DFT results

1. CsCl-type yttrium antimonide: vdW-DF-cx electronic DOS in a window of about ±0.2 eV centered on the Fermi energy 0.936 states/eV per atom
2. MgZn2S2Se (#107): PET-OMAD-S (machine-learned potential) C44 22.28 GPa, νH 0.300, polycrystalline longitudinal sound velocity 4.768 km s⁻¹, polycrystalline shear wave velocity 2.547 km s⁻¹, Debye temperature from elastic wave velocities 321.0 K
3. Sr4CaCu (#123): hybrid DFT (HSE06) V/N 44.5 Å3/atom
4. disodium oxide (Na2O) (#166): SevenNet-0 (machine-learned potential) G_VRH 9.75 GPa, VRH-averaged elastic modulus E 24.90 GPa, C11 72.41 GPa, C12 19.53 GPa, C13 9.71 GPa, C33 11.33 GPa
5. SnS2O8 (#12), at 1 GPa: DFT-LDA calculated Eg^dir 2.777 eV
6. WSTe (P63mc): r2SCAN+rVV10 V/N 21.4 Å3/atom
7. BaNiPdP4 (I-4m2), -1% uniaxial strain along [100]: DFT (r2SCAN) calculated bandgap energy 0.00 eV
8. Y3Si (#221): HSE12 calculated bandgap energy 0.00 eV